At the r2SCAN+rVV10 on rescaled r2SCAN geometries level, O trapped at a vacancy of C in Ta2C in P-3m1 (O next to 6 Ta) (remark: not checked against measurements) shows a binding energy of interstitial O to the vacancy (positive if they attract, without zero-point energy) of 2.51 eV and a binding energy of interstitial O to the vacancy (positive if they attract, with zero-point energy from r2SCAN) of 2.56 eV.
According to RPBE on rescaled r2SCAN geometries, O at a vacancy trap on the N sublattice of Ta5N6 in P6_3/mcm (O adjacent to 5 Ta and 1 N) (remark: not checked against measurements; the real crystal is probably full of vacancies, unlike this ideal one) has a binding energy of interstitial O to the vacancy (positive if they attract, without zero-point energy) of 4.26 eV and a binding energy of interstitial O to the vacancy (positive if they attract, with zero-point energy from r2SCAN) of 4.29 eV.